Calculated properties

Compound, Symmetry, Method, Remark, Result
monoclinic AlGaInSb₃, "Cc, monoclinic", MACE-MPA-0 (machine-learned potential), -, atomic volume 31.7 A^3/atom
hexagonal Zr₂Hf, "P6/mmm, hexagonal", rev-vdW-DF2, without LO-TO splitting, highest optical phonon frequency at Γ 164 cm-1
trigonal Al₃In₃N₂Sb₄, "P3m1, trigonal", HSE06, -, atomic volume 25.0 A^3/atom
orthorhombic Pt₄VMnMo₂, "Cmmm, orthorhombic", N12, -, formation enthalpy -0.31 eV/atom